1. Fe3Co2Ni [Cmmm], (100) surface, 7.8 Å film: DFT (PBE) magnetic moment 2.11 μB per atom